Simulation summary

HCO* → CH* + O* on Ru(101̄5) | harmonic transition-state theory on RPBE//rev-vdW-DF2 | log10 of the forward rate constant in s⁻¹ (200 °C) 7.9 | log10 of the forward rate constant in s⁻¹ (300 °C) 8.8 | log10 of the forward rate constant in s⁻¹ (400 °C) 9.4 | log10 of the backward rate constant in s⁻¹ (300 °C, per site at unit coverages) -1.1
loss of the cyclic CH₂CH₂CHCHCH₂CHCHCH ligand from adsorbed Rh(cyclo-CH₂CH₂CHCHCH₂CHCHCH) to the Rh(111) surface, leaving Rh* | harmonic transition-state theory on optB88-vdW//rev-vdW-DF2 (remark: the same calculation in rev-vdW-DF2 missed its lab check on barriers; a much lower path may exist; DFT didn't follow the whole path) | log10 of the forward rate constant in s⁻¹ (200 °C) 0.6 | log10 of the forward rate constant in s⁻¹ (300 °C) 2.6 | log10 of the forward rate constant in s⁻¹ (400 °C) 4.0 | log10 of the backward rate constant in s⁻¹ (300 °C, per site at unit coverages) 5.3
reaction Mo(N(CH3)2)4* → Mo(CH3NCH2)(N(CH3)2)3* + H* on Mo(321) | harmonic transition-state theory on optB88-vdW//rev-vdW-DF2 (remark: the same calculation in rev-vdW-DF2 missed its lab check on barriers; the barrier may be far too high, as the path may not begin at the reactant's lowest pose) | log10 of the forward rate constant in s⁻¹ (200 °C) 8.8 | log10 of the forward rate constant in s⁻¹ (300 °C) 9.5 | log10 of the forward rate constant in s⁻¹ (400 °C) 10.1 | log10 of the backward rate constant in s⁻¹ (300 °C, per site at unit coverages) 1.2 | log10 of the reaction probability per collision from the gas (300 °C) 0.0
the reaction Ir(CH2CHCH2)* → Ir* + CH2CHCH2* on Ir(111) | harmonic transition-state theory on rev-vdW-DF2 (remark: this method missed its lab check on barriers) | log10 of the forward rate constant in s⁻¹ (200 °C) 1.1 | log10 of the forward rate constant in s⁻¹ (300 °C) 3.0 | log10 of the forward rate constant in s⁻¹ (400 °C) 4.3 | log10 of the backward rate constant in s⁻¹ (300 °C, per site at unit coverages) 8.3
CH₃N(C)CHCH₂(a) → CH₃N(C)CHCH(a) + H(a) on CoAl(110)-Al/Co | harmonic transition-state theory on RPBE//rev-vdW-DF2 (remark: the program warned about an electronic state) | log10 of the forward rate constant in s⁻¹ (200 °C) 4.2 | log10 of the forward rate constant in s⁻¹ (300 °C) 5.7 | log10 of the forward rate constant in s⁻¹ (400 °C) 6.7 | log10 of the backward rate constant in s⁻¹ (300 °C, per site at unit coverages) 0.0